First-principles data

With PBE0-D3(BJ), we obtain for the gas-phase reaction Fe(chd)(CO)3 → Fe(CO)3 + chd (chd: 1,3-cyclohexadiene) a smallest Fe-C interatomic distance to the leaving ligand in the reactant of 2.032 Å, a largest Fe-C separation between the centre and the leaving ligand in the reactant of 2.087 Å, a Σ(Wiberg-Mayer bond orders) to the leaving ligand of 1.46, a Σq_Bader over the atoms of the leaving ligand, reactant state of -0.23 e and an electronic dissociation energy to unrelaxed fragments of 435 kJ/mol.